We ran r2SCAN+rVV10 on tetragonal La$_{4}$CaTe$_{5}$ in I4/mmm and found that its interband ε2 (3 eV) is 1.8 and its interband ε2 (5 eV) is 9.2.

We ran r2SCAN on tetragonal In$_{2}$Pt$_{9}$Pd in P4/mmm and found that its interband ε2 (3 eV) is 13 and its interband ε2 (5 eV) is 5.2.

When cubic Pt$_{4}$CeCa in F$\bar{4}$3m is calculated with r2SCAN, the interband ε2 (3 eV) is 16 and the interband ε2 (5 eV) is 6.5.

When BaCu3 in P63/mmc is calculated with r2SCAN, the interband ε2 (0.5 eV) is 90, the interband ε2 (0.75 eV) is 58, the interband ε2 (1 eV) is 28, the interband ε2 (1.25 eV) is 19, the interband ε2 (1.5 eV) is 15 and the interband ε2 (2 eV) is 7.9.